## amorphous indium zinc oxide with an atomic In:Zn ratio of 1:3, O atom (bonded to 4 Zn; 2.85 Å from the defect) at interstitial H (charge +1; as a hydroxyl; nearest metals Zn at 2.3 Å, In at 2.5 Å, In at 2.5 Å, In at 2.7 Å and In at 2.8 Å)
HSE06 on r2SCAN geometries results
remark: such values missed their lab check; a learned potential made the glass
¹⁷O quadrupole coupling C_Q (eQV_zz/h): -1.56 MHz

## amorphous indium gallium oxide with an atomic In:Ga ratio of 1:2, O atom (bonded to 2 In and 2 Ga; 3.82 Å from the defect) at an O vacancy holding one H (charge -1; as H on metal; the missing O was bonded to 3 In and 1 Ga; nearest metals Ga at 1.8 Å, In at 2.2 Å, In at 2.4 Å, In at 2.7 Å and Ga at 2.8 Å)
LAK on r2SCAN geometries results
remark: such values missed their lab check; a learned potential made the glass; metals trap two of the electrons, and in HSE06 such forms are almost never as stable as charge +1; includes a lasting rearrangement of the glass
¹⁷O quadrupole coupling C_Q (eQV_zz/h): -3.03 MHz

## amorphous indium zinc oxide with an atomic In:Zn ratio of 2:1, O atom (bonded to 3 In; to 3 In and 1 Zn without the defect; 2.61 Å from the defect) at an O vacancy holding two H (charge +2; as one H on metal and a hydroxyl; the missing O was bonded to 4 In; nearest metals In at 2.1 Å, In at 2.3 Å, In at 2.3 Å, In at 2.7 Å and Zn at 3.7 Å)
HSE06 on r2SCAN geometries results
remark: such values missed their lab check; a learned potential made the glass
¹⁷O quadrupole coupling C_Q (eQV_zz/h): 4.95 MHz

## amorphous indium gallium oxide with an atomic In:Ga ratio of 1:5, O atom (bonded to 2 In and 1 Ga; 3.79 Å from the defect) at interstitial H (charge -1; as H on metal; nearest metals Ga at 1.5 Å, Ga at 2.2 Å, Ga at 2.6 Å, Ga at 3.2 Å and Ga at 3.3 Å)
r2SCAN results
remark: such values missed their lab check; a learned potential made the glass; usually not the lowest form at this charge; the sign means little, as η is near 1
¹⁷O quadrupole coupling C_Q (eQV_zz/h): -3.86 MHz
electric field gradient asymmetry parameter: 0.95

## amorphous Ga-Zn oxide (Ga:Zn = 1:1), O atom (bonded to 2 Ga and 1 Zn; 3.87 Å from the defect) at an O vacancy holding one H (charge -1; as H on metal; the missing O was bonded to 2 Ga and 2 Zn; nearest metals Ga at 1.1 Å, Ga at 1.7 Å, Zn at 2.3 Å, Zn at 2.4 Å and Zn at 3.5 Å)
LAK on r2SCAN geometries results
remark: such values missed their lab check; a learned potential made the glass; metals trap two of the electrons
¹⁷O quadrupole coupling C_Q (eQV_zz/h): 4.89 MHz

## amorphous indium gallium oxide with an atomic In:Ga ratio of 2:1, O atom (bonded to 4 In; to 4 In and 1 Ga without the defect; 2.57 Å from the defect) at an O vacancy holding two H (charge 0; as two H on metals; the missing O was bonded to 1 In and 2 Ga; nearest metals Ga at 2.0 Å, Ga at 2.1 Å, In at 2.4 Å, In at 2.9 Å and Ga at 3.6 Å)
LAK on r2SCAN geometries results
remark: such values missed their lab check; a learned potential made the glass
¹⁷O quadrupole coupling C_Q (eQV_zz/h): 1.41 MHz

## amorphous indium zinc oxide with an atomic In:Zn ratio of 1:2, O atom (bonded to 2 In and 2 Zn; 2.94 Å from the defect) at interstitial H (charge -1; as a hydroxyl; nearest metals Zn at 2.5 Å, Zn at 2.5 Å, In at 2.7 Å, In at 2.9 Å and Zn at 3.0 Å)
LAK on r2SCAN geometries results
remark: such values missed their lab check; a learned potential made the glass; it may ionize in a larger cell; metals trap two of the electrons, and in HSE06 such forms are almost never as stable as charge +1; includes a lasting rearrangement of the glass
¹⁷O quadrupole coupling C_Q (eQV_zz/h): -3.12 MHz

## a-In–Ga–Zn–O with cation ratio In:Ga:Zn = 1:2:1, O atom (bonded to 2 In and 1 Ga; 3.90 Å from the defect) at interstitial H (charge +1; as a hydroxyl; nearest metals Ga at 2.5 Å, Zn at 2.5 Å, Zn at 2.6 Å, In at 2.8 Å and Ga at 3.0 Å)
r2SCAN results
remark: such values missed their lab check; a learned potential made the glass
¹⁷O quadrupole coupling C_Q (eQV_zz/h): 5.31 MHz
electric field gradient asymmetry parameter: 0.37